| crystal | case | method | remark | result |
|---|---|---|---|---|
| a-InGaZnO (In:Ga:Zn = 3:1:1) | O atom (bonded to 2 In and 1 Ga; 3.55 Å from the defect) at an O vacancy holding one H (charge -1; as H on metal; the missing O was bonded to 2 In and 2 Zn; nearest metals Ga at 1.6 Å, In at 1.6 Å, Zn at 2.1 Å, Ga at 3.2 Å and Zn at 3.4 Å) | HSE06 on r2SCAN geometries | such values missed their lab check; a learned potential made the glass; it may ionize in a larger cell; metals trap two of the electrons, and in HSE06 such forms are almost never as stable as charge +1 | NQCC C_Q for ¹⁷O 5.56 MHz |
| gaseous WS2 | name: tungsten disulfide | PBE0-D3(BJ)//ωB97X-D3(BJ) | the singlet is spin-contaminated, so the true gap may differ much; a ground state's spin is unsure | electronic energy of the singlet state with respect to the triplet state 0.16 eV |